BaO6Ta2 (No. 55), (100) facet, 9.1 Å slab
functional: DFT (LDA)
remark: doubtful: it includes the strain energy of another functional's geometry
surface energy γ: 0.99 J m⁻²

A15 GaMo3, Zn-for-Ga substitution (ZnGa), substitution level 1/8
functional: WC
remark: doubtful: it includes the strain energy of another functional's geometry
substitutional energy: 0.56 eV

Al3AsIn2P4 (No. 44), (100) facet, 4.0 Å slab
functional: DFT-PBEsol
⟨d_NN⟩: 2.355 Å
extent of the slab's atomic coordinates along the surface normal: 3.383 Å
shortest interatomic distance d_min: 2.296 Å

SbSn (No. 123)
functional: DFT-PBE
unit-cell edge length a: 3.079 Å
c: 6.216 Å
mass per unit volume: 6.778 g/cm3
⟨d_NN⟩: 3.079 Å
shortest interatomic distance d_min: 3.079 Å
lab value: SbSn (phase not stated): density 6.94 g/cm³

wurtzite InN (No. 186), (11-20) facet, 5.3 Å slab
functional: DFT-HSE06
EA: 4.56 eV
lab value: InN (P63mc): electron affinity 5.7 eV

GaLa3 (No. 221), (111) facet, 11.4 Å slab
functional: LDA (VWN)
electronic DOS in a window of about ±0.2 eV centered on the Fermi energy: 1.254 states/eV per atom

CHf2Si (No. 31), (100) facet, 9.6 Å slab
functional: DFT-PBE
electronic DOS in a window of about ±0.2 eV centered on the Fermi energy: 0.376 states/eV per atom

B20 MnSi (P213), (001) surface, 4.5 Å film
functional: BLYP
workfunction: 3.82 eV